Calculated properties

When the recoil ejection of C from the surface of 4H-SiC(0001), with one H on each top Si atom (kick along the outward normal to the C atom, which has 4 C-Si bonds to the surface and lies 2.10 Å below the highest atom, 0.98 nm² cell at 0 K) is calculated with r2SCAN molecular dynamics (remark: not checked against measurements), the threshold recoil energy E$_{th}$ is 19.3 eV and the minimum recoil energy for ejection over the removal energy at frozen geometry is 1.46.